| formula | symmetry | theory | bulk modulus [GPa] |
|---|---|---|---|
| SiSe | Cmc21 | r2SCAN+rVV10 | 30 |
| rhombohedral Rb4Zr5O12 | R-3, #148 | r2SCAN+rVV10 | 77 |